compound & space group & case & method & remark & ¹³⁹La Fermi contact hyperfine coupling [MHz] & lanthanum-139 axial hyperfine parameter b (with A∥ = a + 2b) [MHz] \\
\hline
hexagonal La2O3 & P-3m1 & Fe on La's site, charge +1, spin 3, about Cs symmetry, nucleus: La with 7 O at 2.33 to 2.71 Å, 3.38 Å from the atom with the most spin & PBEsol on HSE06 geometries & hardly checked against measurements for such a metal; not a gapped ground state in this method; the isotropic part lacks core polarization & 7.26 & 0.86 \\